TaPtSe4 (P2/m, #10) was studied in DFT-PBEsol, where its density of states within about 0.2 eV of the Fermi level equals 0.539 states/eV per atom.
TiAl2 (Cmmm, #65) (-2.4% biaxial strain parallel to (001)) was studied in DFT-PBEsol, where its density of states within about 0.2 eV of the Fermi level equals 0.411 states/eV per atom, its energy relative to the unstrained cell equals 13.48 meV/atom and its mean in-plane stress, positive in tension equals -5.929 GPa.